NiRuTa2Si2(11-20) surface in R3m, #160, 6.1 Å slab | HSE06 (remark: doubtful: it includes the strain energy of another functional's geometry) | surface energy γ: 2.71 J/m2
AlIn2AsSb2(100) surface in I-4m2, #119, 4.4 Å slab | MS-B86bl (remark: doubtful: it includes the strain energy of another functional's geometry) | surface energy γ: 0.36 J/m2